Simulation summary

compound  case  theory  remark  result
Si(111):H (1 H per top Si) after H → F exchange at 7.8 sites/nm²  recoil ejection of F from the surface, single trajectory, topmost F bonded to 1 surface Si atom and given 6.778 eV of kinetic energy along the outward normal, 1.15 nm² supercell, T = 0 K  r²SCAN molecular dynamics  -  outward z-displacement of F at time 6.83 fs 0.53 Å; outward z-displacement of F at time 15.28 fs 1.06 Å; outward z-displacement of F at time 24.37 fs 1.50 Å; outward z-displacement of F at time 38.71 fs 2.03 Å; outward z-displacement of F at time 57.13 fs 2.56 Å
fluorinated MgO(111), with 13.1 bridging F per nm²  recoil ejection of F from the surface, outermost F atom with 3 F-Mg bonds to the surface, 9.176 eV recoil along the outward surface normal, 0.91 nm² cell, 0 K, single trajectory  r²SCAN molecular dynamics  the fragment may still share charge with the slab where its flight was stopped  outward z-displacement of F at time 5.68 fs 0.54 Å; outward z-displacement of F at time 11.91 fs 1.07 Å; outward z-displacement of F at time 17.83 fs 1.52 Å; outward z-displacement of F at time 26.1 fs 2.05 Å; outward z-displacement of F at time 35.95 fs 2.58 Å; outward z-displacement of F at time 45.47 fs 3.02 Å
initially bare TiN(100), then modified (added F: 5.6 per nm²)  recoil ejection of F from the surface, kick along the outward normal to the F atom, which has 1 F-Ti bond to the surface and is outermost, 0.71 nm² cell at 0 K, one trajectory after a recoil of 6.625 eV  r²SCAN molecular dynamics  the fragment may still share charge with the slab where its flight was stopped  outward z-displacement of F at time 6.85 fs 0.53 Å; outward z-displacement of F at time 14.96 fs 1.07 Å; outward z-displacement of F at time 23.1 fs 1.51 Å; outward z-displacement of F at time 34.72 fs 2.04 Å; outward z-displacement of F at time 47.89 fs 2.58 Å
slab of Si0.5Ge0.5(100)-(2×1) with each dimer atom capped by a single H and HF subsequently added at an areal density of 1.6 nm⁻²  recoil ejection of F from the surface, single trajectory, F bonded to 1 surface Si atom and 0.23 Å lower than the highest atom, given 7.8 eV of kinetic energy along the outward normal, 1.22 nm² supercell, T = 0 K  r²SCAN molecular dynamics  -  outward z-displacement of F at time 6.25 fs 0.54 Å; outward z-displacement of F at time 13.4 fs 1.07 Å; outward z-displacement of F at time 20.38 fs 1.50 Å; outward z-displacement of F at time 30.88 fs 2.04 Å; outward z-displacement of F at time 42.88 fs 2.53 Å; outward z-displacement of F at time 56.38 fs 3.00 Å